Task: estimate the r2SCAN, from the Fermi surface result for NbRu [P4/mmm, No. 123].
Answer: ⟨ħω_p⟩ 6.58 eV